First-principles data

GaBr3(CO) → GaBr3 + CO (gas phase) by CCSD(T)//ωB97X-D3(BJ) (remark: not checked against measurements) => bond dissociation energy D_0 0.25 eV
the gas-phase dissociation PH2(CF3) → PH(CF3) + H by CCSD(T)//ωB97X-D3(BJ) (remark: not checked against measurements) => bond dissociation energy D_0 3.50 eV
gas-phase dissociation V(iPr)Cl3 → V(iPr)Cl2 + Cl by ωB97M-V//ωB97X-D3(BJ) (remark: not checked against measurements) => bond dissociation energy D_0 3.25 eV
dissociation of TiOF into TiF and O in the gas phase by CCSD(T)//ωB97X-D3(BJ) (remark: not checked against measurements; some of this molecule's thresholds have a large triples correction) => bond dissociation energy D_0 7.03 eV
the gas-phase dissociation InHBr → InBr + H by CCSD(T)//ωB97X-D3(BJ) (remark: not checked against measurements) => bond dissociation energy D_0 0.75 eV
the gas-phase dissociation InO(OH) → InO + OH by PBE0-D3(BJ)//ωB97X-D3(BJ) (remark: not checked against measurements) => bond dissociation energy D_0 2.83 eV
gas-phase dissociation BiMe2 → BiMe + CH3 by CCSD(T)//ωB97X-D3(BJ) (remark: not checked against measurements) => bond dissociation energy D_0 1.70 eV
GaH2(NiPr2) → GaH2 + NiPr2 (gas phase) by B2GP-PLYP-D3(BJ)//ωB97X-D3(BJ) (remark: not checked against measurements) => bond dissociation energy D_0 3.49 eV
dissociation of GaH2Cl into GaHCl and H in the gas phase by B2GP-PLYP-D3(BJ)//ωB97X-D3(BJ) (remark: not checked against measurements) => bond dissociation energy D_0 3.25 eV
the gas-phase dissociation LaCl2(SMe) → LaCl2 + SMe by r2SCAN-D4//ωB97X-D3(BJ) (remark: not checked against measurements) => bond dissociation energy D_0 3.62 eV
gas-phase dissociation TiCpMe2 → TiCpMe + CH3 by ωB97M-V//ωB97X-D3(BJ) (remark: not checked against measurements) => bond dissociation energy D_0 2.49 eV
gas-phase dissociation AlMe(hfac) → AlMe + hfac, hfac: hexafluoroacetylacetonato by PBE0-D3(BJ)//ωB97X-D3(BJ) (remark: not checked against measurements) => bond dissociation energy D_0 5.31 eV